Calculated properties

Q: What does r²SCAN+rVV10 give for CaTe₃ (#139)?
A: The heat of formation is -0.90 eV atom⁻¹.

Q: What does DFT (PBEsol) give for Ni₃Al₄ (#123)?
A: The bulk resistivity at room temperature is 7.2 μΩ·cm.

Q: What does r2SCAN meta-GGA give for LiMnSe₂ (#156)?
A: The net magnetic moment μ is 1.00 μB per atom.

Task: estimate the HSE06 hybrid DFT result for Be3As2 (I-42d).
Answer: theoretical energy band gap 1.12 eV

Task: estimate the r2SCAN meta-GGA result for Li₂Hg₂S₃ (#119).
Answer: minimum direct band gap in r2SCAN (starting point of the model) 0.94 eV

Task: estimate the r²SCAN+rVV10 result for Ba₂HfSe₄ (#139).
Answer: ε(0) 34.9

Task: estimate the r²SCAN+rVV10 result for ScRuP (P-62m) (wavelength: 633, thickness: 10).
Answer: lowest principal plasma energy 1.54 eV, R(633 nm) 46 %, plasmonic quality factor −ε1/ε2 at 633 nm 0.00, L* 74, a* (+ red, − green) 0.00 and b* (yellowness/blueness) 0.00

Q: What does r2SCAN meta-GGA give for AlWO₄ (#12)?
A: The TDDFT reflectance at 58.4 nm is 15.8 %, the TDDFT reflectance at 30.4 nm is 0.68 %, the absorption length at 58.4 nm (TDDFT) is 5.9 nm and the absorption length at 30.4 nm (TDDFT) is 20.1 nm.